Simulation summary

Within PBEsol ΔSCF on r²SCAN+rVV10 geometries, a surface Zn atom (bonded to 3 O, and to 2 F of the adsorbate; 3.1 Å below the adsorbate-free surface's top heavy atom) beside reacted F2 (split into F (on Ga and Zn) and F (on Zn)) on bare amorphous InGaZnO4 (coverage 0.86 per nm²) (remark: its lab check passed, but had no case like this; one small patch, and a learned potential made the glass; its calibration, in a metal, may not carry over; other products may be lower) is found to have a core-level Zn 2p3/2 binding energy (from the vacuum level of the adsorbate-free surface, calibrated to one measured line) of 1027.40 eV.